Within RPBE + dilute-defect thermodynamics, a Hf vacancy defect in HfSi (space group Pnma) (remark: not checked against measurements) is found to have an effective defect formation energy in the stoichiometric compound at low temperature of 1.95 eV.
Ni incorporated on the Si sublattice in 4H-SiC (4H polytype, charge -1, spin 3/2, on the hexagonal site of Si, about C3v symmetry, nucleus: Si with 4 C at 1.85 to 1.90 Å, 3.08 Å from the atom with the most spin, mean of 3 alike) was studied in HSE06 hybrid DFT, where its net unpaired spin inside the atomic Voronoi polyhedron equals 0.015 electrons, its PAW-sphere p spin population of the atom equals 0.002 electrons and its integrated d spin density inside the atomic PAW sphere equals 0.005 electrons.
Within DD-PBE0 on HSE06 geometries, B incorporated on the Ga sublattice next to a native N interstitial in wurtzite GaN (space group P63mc) (charge +2, spin 1/2, about Cs symmetry, nucleus: Ga with 4 N at 1.91 to 1.94 Å, 4.05 Å from the atom with the most spin) is found to have a nuclear quadrupole coupling constant (NQCC) of gallium-69 of 13.5 MHz and a net unpaired spin inside the atomic Voronoi polyhedron of 0.003 electrons.
Within RPBE//r2SCAN+rVV10, the reaction OH(surface) + 1/2 F2(g) → F(surface) + 1/2 O2(g) + 1/2 H2(g) on rearranged form of amorphous InGaZnO4 with OH, after replacing 1.7 OH per nm² by F (1.16 nm² cell) (remark: not checked against measurements; one patch of a glass that a learned potential made) is found to have a mean ΔE_rxn from zero up to this coverage of -0.86 eV.
An O atom (in CH3O; bonded to C, and to Si of the surface; accepting an H bond from O) of reacted Hf(OMe)4 (split into C3H9HfO3 (on O and Si) and CH3O (on Si)) on dried amorphous SiO2 surface with strained, exposed Si and a free OH density of 1.4 nm⁻² (coverage 0.69 per nm²) was studied in HSE06 ΔSCF on r2SCAN+rVV10 geometries (remark: its lab check passed, but had no case like this; one small patch, and a learned potential made the glass; the surface is metastable, as it has a lower form; other products may be lower), where its O 1s binding energy (referenced to the vacuum level of the adsorbate-free surface, calibrated to one measured line) equals 537.99 eV and its O 1s binding energy shift relative to the substrate peak equals -0.17 eV.
NbPd2 (space group Immm) (r2SCAN structure, axes a < b < c) was studied in LAK, where its average Fermi velocity equals 6.33 ×10⁵ m/s.
polar orthorhombic (Pca21) ZrO2 with Y on 12.5% of the cation sites and compensating vacancies on 3.12% of the O sites, with the dopants filling adjacent cation planes in turn, normal to the polar phase's b axis (stress-free, Zr28Y4O62 cell) was studied in DFT (PBEsol) (remark: not checked against measurements; the polar phase is strongly distorted), where its BH equals 197 GPa and its shear modulus (Voigt–Reuss–Hill average) equals 83 GPa.
gaseous SiH2I (name: iodosilyl radical) was studied in binary-encounter-Bethe (BEB) theory on Hartree-Fock orbitals with an ωB97M-V threshold (remark: not checked against measurements), where its total ionization cross section at an incident electron energy of 70 eV equals 9.37 Å², its total ionization cross section at an incident electron energy of 100 eV equals 8.52 Å², its total ionization cross section at an incident electron energy of 200 eV equals 6.13 Å², its total ionization cross section at an incident electron energy of 500 eV equals 3.34 Å² and its total ionization cross section at an incident electron energy of 1000 eV equals 1.96 Å².
Rh(111) with adsorbed Al(CH3)2F was studied in RPBE//rev-vdW-DF2 (remark: the same calculation in rev-vdW-DF2 missed its lab check on binding energies; some starts fell apart, so it may be short-lived), where its ΔG_ads (harmonic approximation, 200 °C, 10 Pa) equals 0.63 eV, its ΔG_ads (harmonic approximation, 300 °C, 10 Pa) equals 0.90 eV and its ΔG_ads (harmonic approximation, 400 °C, 10 Pa) equals 1.16 eV.
cation-codoped polar orthorhombic HfO2 containing Y (6.25% of cation sites) and Nb (6.25% of cation sites) (stress-free, one quasi-random Hf28Y2Nb2O64 cell, single domain, axis 1 the long one and 3 along the polarization as counted from fluorite) was studied in r2SCAN+rVV10 (remark: not checked against measurements), where its stress-form piezoelectric constant (e33) equals -1.45 C/m², its stress-form piezoelectric constant (e31) equals -1.72 C/m², its stress-form piezoelectric constant (e32) equals -1.52 C/m², its stress-form piezoelectric constant (e15) equals -0.24 C/m² and its stress-form piezoelectric constant (e24) equals 0.69 C/m².
Within r2SCAN meta-GGA, Ti incorporated on the In sublattice next to an In vacancy defect in zinc blende InP (in the lowest form on its migration path) (remark: this method missed its lab check) is found to have a ΔV_rel (q = -2, EF = EV) of -25.7 Å^3 and a relaxation volume ΔV_rel of the -2 charge state, Fermi energy at the conduction band edge of -53.0 Å^3.
Within r2SCAN ΔSCF, an O atom (neighbours In at 2.10 Å (which has 5 O), In at 2.18 Å (5 O), In at 2.18 Å (5 O), In at 2.52 Å (6 O); 2.43 Å from the defect) at an O vacancy holding two H (charge 0; as two H on metals; the missing O was bonded to 3 In; nearest metals In at 1.9 Å, In at 2.2 Å, In at 2.3 Å, Zn at 2.9 Å and Zn at 3.2 Å) in amorphous In-Ga-Zn oxide (In:Ga:Zn = 4:2:3) (remark: not checked against measurements; a learned potential made the glass) is found to have an oxygen 1s core-level binding energy minus its mean value in the film without defects of -0.73 eV.